Calculated properties

According to r2SCAN, Cd2 S1 Te1 (P3m1, #156) has an a-axis lattice constant of 4.408 Å and a c of 21.53 Å.
According to r2SCAN, a neutral Ba vacancy in BaIrZnIn (R3m) (32-atom cell, from the pure elements) has a formation energy E_f of 2.78 eV.
According to BEEF-vdW, Zn3Ga5 (R-3m) has an electronic DOS in a window of about ±0.4 eV centered on the Fermi energy of 0.377 states/eV per atom.
According to LDA, the (0001) surface of In2Te (P-3m1) (22.1 Å film) has a theoretical bandgap energy of 0.00 eV.
According to HSE06, Ce substituting for Gd in GdCuO2 (P63/mmc) (1 in 8) (remark: doubtful) has a theoretical largest energy gap near the Fermi level of 2.119 eV, a theoretical highest occupied to lowest unoccupied eigenvalue gap of 2.119 eV and a cell spin magnetic moment of 50 Bohr magnetons.
At the PET-OMAD-S (machine-learned potential) level, In3 Sr2 (Fdd2, #43) (remark: without LO-TO splitting) shows a maximum zone-center phonon frequency (no LO-TO splitting) of 149 cm^-1.
At the GAM level, a (110)-oriented surface of Ni1 Rh1 Y3 (P21/m, #11) (film 13.7 angstroms in thickness) (remark: doubtful: it includes the strain energy of another functional's geometry) shows a surface energy γ of 1.43 J/m^2.
At the PET-OMAD-S (machine-learned potential) level, Ag1 Cu1 La1 (C2/m, #12) shows a bulk elastic modulus of 78 GPa.
At the PBEsol level, Ni5Ge (C2/m) shows a mean atomic volume of 10.7 Å^3/atom.
According to WC, a (001) thin film of P1 Pd1 Ti1 (with a thickness of about 11 Å, orientation given in the ordered crystal's own axes) has a WF of 3.66 eV.
According to HSE06, a (11-20)-oriented surface of Mg1 Pb1 S2 (R-3m, #166) (film 3.9 angstroms in thickness) has an electron affinity χ of 2.38 eV.
According to r²SCAN+SOC, a (100)-oriented surface of Pd7 Sc3 (C2/m, #12) (film 14.1 angstroms in thickness) has an electronic DOS in a window of about ±0.2 eV centered on the Fermi energy of 0.374 states/eV per atom.